Simulation summary

When orthorhombic MoCo5 (Cmmm, orthorhombic) is calculated with LDA (remark: doubtful: it includes the strain energy of another functional's geometry), the formation enthalpy is 0.03 eV per atom.
When orthorhombic Fe4Ni3Mn (Pmmm, orthorhombic) is calculated with r2SCAN (remark: doubtful), the formation enthalpy is -0.03 eV per atom.